DFT results

formula & symmetry & case & theory & remark & result \\
\hline
Sc$_5$ZrRu$_6$(001) surface & Immm & 20.2-Å-thick slab & hybrid DFT (HSE06) & - & electronic density of states near the Fermi level (within about 0.2 eV) 0.466 states/eV per atom \\
WTi$_2$VC$_4$ & - & (11$\bar{2}$0)-oriented film, around 8 angstroms thick, outermost titanium swapped out for niobium & SOGGA & - & electronic density of states near the Fermi level (within about 0.2 eV) 0.503 states/eV per atom \\
UGe3 & Pm-3m & (111) surface, 9.6 Å film & r2SCAN+SOC & - & electronic density of states near the Fermi level (within about 0.2 eV) 1.504 states/eV per atom \\
W$_8$Cr(110) surface & I4/mmm & 13.2-Å-thick slab & r2SCAN+rVV10 & - & electronic density of states near the Fermi level (within about 0.2 eV) 0.618 states/eV per atom \\
NiAl$_2$ & - & (100)-oriented film, ~8 Å thick ({100} of the parent tetragonal lattice), outermost Al replaced by Si & HLE17 & doubtful & electronic density of states near the Fermi level (within about 0.2 eV) 0.309 states/eV per atom \\
hcp Ca(0001) surface & - & 19.2-Å-thick slab & DFT (PBEsol) & - & electronic density of states near the Fermi level (within about 0.2 eV) 1.380 states/eV per atom \\
MoRu$_2$(0001) surface & P6$_3$/mmc & 6.5-Å-thick slab & WC & - & electronic density of states near the Fermi level (within about 0.2 eV) 1.481 states/eV per atom \\
Sc$_3$Pd$_2$Zn(110) surface & P4/mmm & 9.3-Å-thick slab & hybrid DFT (HSE06) & - & electronic density of states near the Fermi level (within about 0.2 eV) 0.579 states/eV per atom \\
AuAg$_4$Al(010) surface & Cmmm & 12.5-Å-thick slab & mBEEF & - & electronic density of states near the Fermi level (within about 0.2 eV) 0.300 states/eV per atom \\
Ir$_5$Pt(110) surface & P4/mmm & 7.7-Å-thick slab & r2SCAN+SOC & doubtful & electronic density of states near the Fermi level (within about 0.2 eV) 1.336 states/eV per atom \\
NbWS$_3$Se & Pm & nanosheet, 1L nanosheet & r2SCAN+rVV10 & - & electronic density of states near the Fermi level (within about 0.2 eV) 0.405 states/eV per atom \\
Zr$_4$SnC$_2$Se(11$\bar{2}$0) surface & P$\bar{6}$m2 & 8.5-Å-thick slab & HSE03 & - & electronic density of states near the Fermi level (within about 0.2 eV) 0.420 states/eV per atom \\
NbTe$_3$ & Cmcm & nanosheet, 2L & r2SCAN+D3(BJ) & - & electronic density of states near the Fermi level (within about 0.2 eV) 0.414 states/eV per atom \\
Ni$_3$Cu$_5$In$_4$(10$\bar{1}$0) surface & P$\bar{3}$m1 & 3.7-Å-thick slab & hybrid DFT (HSE06) & - & electronic density of states near the Fermi level (within about 0.2 eV) 0.262 states/eV per atom \\
Ti$_3$Mo$_2$(0001) surface & R$\bar{3}$m & 9.1-Å-thick slab & WC & - & electronic density of states near the Fermi level (within about 0.2 eV) 1.323 states/eV per atom \\
Y$_2$PtTe & R3m & - & hybrid DFT (HSE06) & - & electronic density of states near the Fermi level (within about 0.2 eV) 0.251 states/eV per atom; Fermi-surface average of v$_F$ 4.261 10⁵ m/s \\